{"formula": "Cr2In", "sg": "I4/mmm, no. 139", "xc": "WC", "density of electronic states g(E) within roughly 0.2 eV on either side of the Fermi level [states/eV per atom]": 0.923, "⟨vF⟩ [10⁵ m/s]": 2.818}
{"formula": "HfZrInAl", "sg": "P4mm", "case": "on the lattice of HfTiInAl", "xc": "DFT-PBEsol", "room-temperature resistivity [micro-ohm cm]": 18.1}